First-principles data

Within HSE06, a W_Zr center in tetragonal ZrNbSi2As2 (P4mm) (1/4 substitution) is found to have a substitutional energy of 1.98 eV.